Li₄InTaO₆ (lithium indium tantalum oxide) in C2 by DFT (r2SCAN) → field gradient Vzz (In) 3.41 ×10²¹ V/m², field gradient's asymmetry (In) 0.48, quadrupole coupling size (In) 63.6 MHz, highest NQR line (In) 10.4 MHz, field gradient Vzz (Ta) -3.56 ×10²¹ V/m², field gradient's asymmetry (Ta) 0.08